When hexagonal Y4SnGeN2 in P-6m2 is calculated with r²SCAN, the maximum ρλ over the transport axes is 159 ×10⁻¹⁶ Ω m².
We ran r²SCAN on orthorhombic potassium beryllium phosphate in Pna2_1 and found that its average Bader volume per K atom is 19.4 Å3, its average Bader volume per Be atom is 1.4 Å3, its average Bader volume per P atom is 2.7 Å3 and its average Bader volume per O atom is 15.7 Å3.
When tetragonal ZrCo2SiB in I4mm is calculated with r²SCAN, the average Bader volume per Zr atom is 12.5 Å3, the average Bader volume per Co atom is 11.7 Å3, the average Bader volume per Si atom is 12.7 Å3 and the average Bader volume per B atom is 9.8 Å3.
When orthorhombic Ta4Mn3Fe in Pmmm is calculated with r²SCAN, the net magnetization is 0.10 μ_B/atom.